DFT results

compound  space group  theory  formation energy from the elements [eV per atom]
Pd7Zn  Fm-3m, #225  hybrid DFT (HSE06)  -0.24